Calculated properties

| formula | space group | functional | result |
|---|---|---|---|
| Cu8Zn3 | C2/m, no. 12 | DFT (r2SCAN) | elastic constant (C11) 218 GPa; elastic constant (C12) 133 GPa; elastic constant (C13) 92.4 GPa; elastic constant (C22) 177 GPa; elastic constant (C23) 132 GPa; elastic constant (C33) 217 GPa |
| AgNp3O12Tl4 | Im-3m, no. 229 | DFT (r2SCAN) | magnetic moment 0.00 μB per atom |
| TbAg3(CN)6·3H2O | P63/mcm | r²SCAN+rVV10 | hole mass (in the ab plane) 1.3 m_e; hole mass (along c) 9.6 m_e |
| AuPt2S4 | P2/m, no. 10 | hybrid DFT (HSE06) | calculated least direct gap 1.36 eV; calculated band gap with spin-orbit coupling 0.98 eV; calculated least direct gap with spin-orbit coupling 1.36 eV |
| CoGa2LaMg | P4/mmm, no. 123 | DFT (r2SCAN) | plasma frequency 1.66 eV; rms Fermi velocity 3.56 ×10⁵ m/s; resistivity times mean free path 70.5 ×10⁻¹⁶ Ω m²; lowest plasma frequency 1.50 eV; highest plasma frequency 1.74 eV; resistivity times mean free path along best axis 59.2 ×10⁻¹⁶ Ω m² |
| Sc2VRu3 | Cmmm | DFT (r2SCAN) | elastic constant (C11) 303 GPa; elastic constant (C12) 156 GPa; elastic constant (C13) 103 GPa; elastic constant (C22) 303 GPa; elastic constant (C23) 104 GPa; elastic constant (C33) 328 GPa |
| V2Mo6Cr | P-3m1 | DFT (r2SCAN) | plasma frequency 6.44 eV; rms Fermi velocity 6.58 ×10⁵ m/s; resistivity times mean free path 8.35 ×10⁻¹⁶ Ω m²; lowest plasma frequency 6.21 eV; highest plasma frequency 6.55 eV; resistivity times mean free path along best axis 8.11 ×10⁻¹⁶ Ω m² |
| MgNiZn | I4mm, no. 107 | DFT (r2SCAN) | width of hyperbolic range 0.00 eV; mean interband ε2 from 800 to 2500 nm 24 |